DFT results

Compound, Symmetry, System, Theory, Result
coesite (SiO2), C2/c, -4.5% biaxial strain in the (001) plane, DFT-PBEsol, longest O–X distance (X = first-shell neighbor) 1.623 Å; strain component in the direction normal to (001) 2.641 %
NbWTi2O8, "Pm, no. 6", +3.6% equibiaxial strain in (100), DFT-PBEsol, longest O–X distance (X = first-shell neighbor) 2.085 Å; strain component in the direction normal to (100) -4.642 %
Ga3AlO6, "Cm, no. 8", +2% equibiaxial strain in (001), DFT-PBE, longest O–X distance (X = first-shell neighbor) 2.126 Å; strain component in the direction normal to (001) -1.051 %
Y2ScNbO7, Cm, -1.2% biaxial strain in the (010) plane, DFT-PBE, longest O–X distance (X = first-shell neighbor) 2.325 Å; strain component in the direction normal to (010) 1.573 %